{"formula": "RbPtF6", "sg": "R-3m", "xc": "DFT (r2SCAN)", "density of states within about 0.4 eV of the Fermi energy [states/eV per atom]": 0.945}
{"formula": "Ga2STe2", "sg": "Imm2", "case": "(100) facet, thickness t = 8.2 Å", "xc": "DFT (PBEsol)", "conduction band minimum below the vacuum level [eV]": 4.11}